Q: What does DFT-r2SCAN give for Mg8Ir4B (space group Fd-3m)?
A: The EFG Vzz (Ir) is -10.9 ×10²¹ V/m², the asymmetry parameter of the electric field gradient at Ir is 0.00, the size of the Ir NMR quadrupolar coupling CQ is 214 MHz and the highest zero-field quadrupole resonance frequency of the Ir nuclei is 107 MHz.

Task: estimate the DFT-HSE06 result for the calcium–strontium complex (CaLa–SrLa) in rhombohedral LAO (space group R-3c) (remark: the host may rearrange around Ca_La–Sr_La(0)).
Answer: (2−/0) thermodynamic transition level above the valence band edge 0.63 eV and (2−/0) thermodynamic transition level below the conduction band edge 4.84 eV